compound, space group, case, method, "near-Fermi-level density of states (DOS, window half-width ≈ 0.2 eV) [states/eV per atom]", average vF [10⁵ m/s], spin polarisation in the vicinity of the Fermi level [%], Ku [MJ/m³], orbital moment m_orb of the most strongly magnetic element [Bohr magnetons], mean in-plane stress (negative in compression) [GPa]
Y2FeAu, P4/mmm, +0.75% biaxial strain in the (001) plane, PBEsol, 1.059, 3.257, -34.51, -1.862, 0.058, 0.562